Within HSE, intermetallic NiAuAg<sub>2</sub> in R3m (remark: doubtful) is found to have a formation energy of 0.04 eV/atom.
Within r²SCAN, intermetallic Na<sub>2</sub>Rh in Fm-3m (4 GPa) is found to have a density of states within about 0.2 eV of the Fermi level of 1.144 states/eV per atom, a mean Fermi velocity of 1.973 10⁵ m/s and a largest spin moment on one atom of 0.000 μB.
Within GGA-PBEsol, calcium magnesium copper arsenide (Ca<sub>3</sub>Mg<sub>2</sub>Cu<sub>2</sub>As<sub>4</sub>) in P-3m1 is found to have an elastic constant C33 of 87.96 GPa, an elastic constant C44 of 41.37 GPa, a Poisson's ratio (Hill average) of 0.216, a longitudinal speed of sound in a polycrystal of 5.274 km/s, a transverse speed of sound in a polycrystal of 3.173 km/s and an elastic Debye temperature of 380.1 K.
Within PBE0, GaMgNO in Pca2<sub>1</sub> is found to have a theoretical band gap of 4.14 eV.
intermetallic TaPd<sub>4</sub> in I4/m was studied in HSE (remark: without LO-TO splitting), where its highest zone-center phonon frequency equals 205 cm-1.
intermetallic TiAg<sub>2</sub>In in F-43m was studied in r²SCAN, where its phonon-limited resistivity at 300 K equals 39.4 μΩ cm.
Within PET-MAD-S 1.6 (machine-learned potential), O<sub>6</sub>STe in R-3 is found to have a lowest optical phonon at the zone centre (negative if imaginary) of 259.4 cm⁻¹.
Within GGA-PBEsol, BC<sub>2</sub>Hg<sub>2</sub> in I4/mmm is found to have a formation energy of 1.26 eV/atom.